{"formula": "Mg-doped wurtzite ZnO with Mg on 66.7% of cation sites", "case": "(0001) film at -1% biaxial strain, one quasi-random Mg32Zn16O48 cell", "xc": "LDA", "remark": "not checked against measurements", "longitudinal sound speed along c at open circuit [km/s]": 7.59}
{"formula": "wurtzite Al0.75Sc0.25N with Ga on 8.33% of the cation sites", "case": "(0001) film at -3% biaxial strain, one quasi-random Al32Sc12Ga4N48 cell", "xc": "r2SCAN+rVV10", "remark": "not checked against measurements", "longitudinal sound speed along c at open circuit [km/s]": 9.73}
{"formula": "wurtzite AlN with Sr on 4.17% of the cation sites and Hf on 4.17% of the cation sites", "case": "stress-free, one quasi-random Al44Sr2Hf2N48 cell", "xc": "LDA", "longitudinal sound speed along c at open circuit [km/s]": 9.52}
{"formula": "wurtzite polymorph of ZnO missing 2.08% of its lattice oxygen with the resulting vacancies uncompensated", "case": "stress-free, Zn48O47 cell", "xc": "r²SCAN", "remark": "not checked against measurements", "longitudinal sound speed along c at open circuit [km/s]": 6.33}
{"formula": "Y-doped wurtzite GaN with Y on 8.33% of cation sites", "case": "(0001) film at -3% biaxial strain, one quasi-random Ga44Y4N48 cell", "xc": "LDA", "remark": "not checked against measurements", "longitudinal sound speed along c at open circuit [km/s]": 7.91}
{"formula": "Na-Al co-doped wurtzite ZnO with 16.7% Na and 16.7% Al on the cation sites", "case": "stress-free, one quasi-random Zn32Na8Al8O48 cell", "xc": "r²SCAN", "remark": "not checked against measurements", "longitudinal sound speed along c at open circuit [km/s]": 6.14}
{"formula": "wurtzite AlN with Sc on 27.1% of the cation sites", "case": "stress-free, one quasi-random Al35Sc13N48 cell", "xc": "r²SCAN", "longitudinal sound speed along c at open circuit [km/s]": 9.27}
{"formula": "wurtzite AlN with Mg on 12.5% of the cation sites and Si on 12.5% of the cation sites", "case": "stress-free, one quasi-random Al36Mg6Si6N48 cell", "xc": "HSE", "longitudinal sound speed along c at open circuit [km/s]": 10.79}
{"formula": "wurtzite Al0.75Sc0.25N co-doped with Hf on 8.33% of cation sites and C on 8.33% of anion sites", "case": "stress-free, one quasi-random Al32Sc12Hf4C4N44 cell", "xc": "r²SCAN", "longitudinal sound speed along c at open circuit [km/s]": 8.16}
{"formula": "Li-P co-doped wurtzite GaN with 4.17% Li and 4.17% P on the cation sites", "case": "stress-free, one quasi-random Ga44Li2P2N48 cell", "xc": "r2SCAN+rVV10", "remark": "not checked against measurements", "longitudinal sound speed along c at open circuit [km/s]": 8.12}
{"formula": "Nd-doped wurtzite GaN with Nd on 8.33% of cation sites", "case": "stress-free, one quasi-random Ga44Nd4N48 cell", "xc": "LDA", "remark": "not checked against measurements", "longitudinal sound speed along c at open circuit [km/s]": 7.38}
{"formula": "wurtzite Al0.67Sc0.33N co-doped with Be on 2.08% of cation sites and O on 2.08% of anion sites", "case": "stress-free, one quasi-random Al31Sc16BeN47O cell", "xc": "r2SCAN+rVV10", "longitudinal sound speed along c at open circuit [km/s]": 8.80}
{"formula": "Sc-doped wurtzite AlN with Sc on 33.3% of cation sites", "case": "(0001) film at +1% biaxial strain, one quasi-random Al32Sc16N48 cell", "xc": "LDA", "remark": "not checked against measurements", "longitudinal sound speed along c at open circuit [km/s]": 8.40}
{"formula": "wurtzite GaN with Zn on 12.5% of the cation sites and Zr on 12.5% of the cation sites", "case": "stress-free, one quasi-random Ga36Zn6Zr6N48 cell", "xc": "LDA", "remark": "not checked against measurements", "longitudinal sound speed along c at open circuit [km/s]": 7.06}
{"formula": "Zn-Ti co-doped wurtzite GaN with 8.33% Zn and 8.33% Ti on the cation sites", "case": "(0001) film at +2% biaxial strain, one quasi-random Ga40Zn4Ti4N48 cell", "xc": "r2SCAN+rVV10", "remark": "not checked against measurements", "longitudinal sound speed along c at open circuit [km/s]": 7.56}
{"formula": "Mg-Hf co-doped wurtzite Al0.75Sc0.25N with 8.33% Mg and 8.33% Hf on the cation sites", "case": "stress-free, one quasi-random Al28Sc12Hf4Mg4N48 cell", "xc": "HSE", "longitudinal sound speed along c at open circuit [km/s]": 7.83}
{"formula": "Gd-doped wurtzite Al0.83Sc0.17N with Gd on 2.08% of cation sites", "case": "stress-free, one quasi-random Al39Sc8GdN48 cell", "xc": "r2SCAN+rVV10", "longitudinal sound speed along c at open circuit [km/s]": 9.55}
{"formula": "wurtzite AlN co-doped with Zn on 4.17% of cation sites and O on 4.17% of anion sites", "case": "stress-free, one quasi-random Al46Zn2N46O2 cell", "xc": "LDA", "longitudinal sound speed along c at open circuit [km/s]": 10.70}
{"formula": "Gd-doped wurtzite AlN with Gd on 8.33% of cation sites", "case": "(0001) film at +2% biaxial strain, one quasi-random Al44Gd4N48 cell", "xc": "GGA-PBEsol", "remark": "not checked against measurements", "longitudinal sound speed along c at open circuit [km/s]": 8.96}
{"formula": "Mg-doped wurtzite ZnO with Mg on 50% of cation sites", "case": "(0001) film at -3% biaxial strain, one quasi-random Zn24Mg24O48 cell", "xc": "LDA", "remark": "not checked against measurements", "longitudinal sound speed along c at open circuit [km/s]": 7.84}
{"formula": "Zn-Hf co-doped wurtzite AlN with 16.7% Zn and 16.7% Hf on the cation sites", "case": "(0001) film at +1% biaxial strain, one quasi-random Al32Zn8Hf8N48 cell", "xc": "r²SCAN", "remark": "not checked against measurements", "longitudinal sound speed along c at open circuit [km/s]": 7.39}
{"formula": "wurtzite Al0.67Sc0.33N with P on 8.33% of the anion sites", "case": "stress-free, one quasi-random Al32Sc16P4N44 cell", "xc": "LDA", "longitudinal sound speed along c at open circuit [km/s]": 8.71}
{"formula": "Mg-Mo co-doped wurtzite AlN with 37.5% Mg and 12.5% Mo on the cation sites", "case": "stress-free, one quasi-random Al24Mg18Mo6N48 cell", "xc": "HSE", "remark": "an electronic state is unsure", "longitudinal sound speed along c at open circuit [km/s]": 7.49}
{"formula": "Mg-Ti co-doped wurtzite AlN with 16.7% Mg and 16.7% Ti on the cation sites", "case": "(0001) film at +1% biaxial strain, one quasi-random Al32Mg8Ti8N48 cell", "xc": "r²SCAN", "remark": "not checked against measurements", "longitudinal sound speed along c at open circuit [km/s]": 9.12}